Computed values

Formula & Space group & System & Method & Remark & Result \\
\hline
Al2PAs & R-3m & neutral Al-on-P antisite, 52-atom cell, from the pure elements & PBE+D3(BJ) & doubtful: it includes the strain energy of another functional's geometry & formation energy E_f 1.91 eV \\
TiNbCN & R3m & neutral hydrogen interstitial (Hᵢ), 28-atom supercell, elemental reference states & PBEsol & - & formation energy E_f 1.55 eV \\
Ga₂SeS & - & ultrathin sheet & GLLB-SC & - & calculated VBM–CBM gap 3.43 eV \\
KLaO2 & R-3m & neutral K vacancy, 28-atom cell & PBEsol & - & net spin magnetisation per cell 0.999 μ_B; maximum spin magnetic moment on a single atom 0.081 μ_B \\
4H-NbSe₂ & - & ultrathin sheet, number of layers: 1 & LDA+SOC & - & electronic density of states near the Fermi level (within about 0.2 eV) 0.918 states/eV per atom \\
MnCo3 & Pm-3m & - & PBE & doubtful: the run may have ended in a false, metastable or unconverged electronic or spin state & enthalpy of formation 0.16 eV atom⁻¹ \\
Ni3Sn2Bi2 & C2/m & - & LDA & - & atomic volume 18.5 Å³ per atom \\
BiSbSeTe2 & C2/m & sheet, 1 layer & BLYP+D3(BJ) & - & average electron effective mass 0.10 m_0 \\